[r2SCAN] Pd3CuGe2 [Ibam]: ⟨V_Bader⟩(Pd) = 16.7 Å3, ⟨V_Bader⟩(Cu) = 11.6 Å3, ⟨V_Bader⟩(Ge) = 14.0 Å3
[r2SCAN] PtZnGe [P4/nmm]: unscreened Drude plasma frequency ħω_p = 6.05 eV, lowest principal unscreened plasma frequency = 4.54 eV, energy of the lowest plasmon mode = 17.36 eV, localised surface plasmon Q factor (−ε_1/ε_2) for 633 nm light = 0.43, percentage of solar radiation absorbed by an opaque slab = 33 %, daylight transmittance of a 10 nm film = 27 %
[r2SCAN+U shifted to the HSE06 gap] AgMnVCl6 [P-31c]: ordinary index n_o at 589 nm (E ⊥ c) = 2.03, c-axis refractive index at 589 nm = 2.00
[r2SCAN+rVV10] Ba2ScTaSe6 [Fm-3m]: compression modulus = 66 GPa
[r2SCAN] Cu6Zn5Ga [Cmmm]: unscreened Drude plasma frequency ħω_p = 8.92 eV, lowest principal unscreened plasma frequency = 8.74 eV, energy of the lowest plasmon mode = 13.75 eV, localised surface plasmon Q factor (−ε_1/ε_2) for 633 nm light = 2.0, percentage of solar radiation absorbed by an opaque slab = 21 %, daylight transmittance of a 10 nm film = 44 %
[r2SCAN+rVV10] UI4Br [P-1]: ⟨V_Bader⟩(U) = 20.4 Å3, ⟨V_Bader⟩(I) = 47.6 Å3, ⟨V_Bader⟩(Br) = 40.5 Å3
[r2SCAN+rVV10] Ba3SrPtBi2 [Immm]: hole effective mass along the a axis = 0.64 m_0, effective hole mass along the crystallographic c axis = 0.95 m_0, m*_h,b = 3.0 m_0
[r2SCAN] sodalite-type Ca4Al6O12S [I-43m]: Pugh's ductility index (B/G) = 3.03, longitudinal speed of sound = 7.46 km s⁻¹, transverse sound velocity = 3.57 km s⁻¹, average elastic wave velocity v_m = 4.01 km s⁻¹, θ_Debye = 475 K, κ_min = 1.3 W/(m K)
[r2SCAN+rVV10] Rb2CeAu2Se4 [C2/m]: shortest Au–Se bond length = 2.58 Å, shortest Ce–Se bond length = 2.88 Å, shortest Rb–Se bond length = 3.40 Å
[r2SCAN+rVV10 shifted to the HSE06 gap] BiInTe [Pnma]: computed energy difference ΔE (absorption onset minus band gap) = 0.08 eV, photon energy at which the direct absorption coefficient reaches 10 μm⁻¹ = 1.70 eV, optical absorption coefficient for vertical transitions at a wavelength of 589 nm = 26 per μm, ideal solar cell efficiency for a 0.5 μm thick absorber with direct absorption only = 28.3 %
[r2SCAN] Ba3Zn2Ga2 [C2/m]: Drude plasma frequency = 2.16 eV, RMS Fermi velocity = 2.72 ×10⁵ m/s, bulk resistivity × electron mean free path = 30.9 ×10⁻¹⁶ Ω m², minimum plasma energy ħω_p = 1.80 eV, maximum Drude plasma frequency = 2.69 eV, product of resistivity and electron mean free path along the most favourable axis = 21.1 ×10⁻¹⁶ Ω m²
[r2SCAN] Ta3Ir4Ga [Pmmm]: Im ε_inter at ħω = 3 eV = 22, Im ε_inter at ħω = 5 eV = 13